{"formula": "[Zr(C3H2O4)(OH)(H2O)4]⁺ cation in water", "case": "distorted pentagonal bipyramidal, singlet, ligand bound by 2 carboxyl O; ligand, in any protonation state: malonate", "xc": "ωB97M-V/SMD//B3LYP-D4 with no outer waters", "intrinsic atomic orbital charge on Zr [e]": 1.77, "intrinsic atomic orbital charge on the malonate ligand [e]": -1.23, "mean intrinsic atomic orbital charge per water ligand [e]": 0.20, "intrinsic atomic orbital charge on the hydroxide ligand [e]": -0.33, "intrinsic atomic orbital charge on the most positive H [e]": 0.448}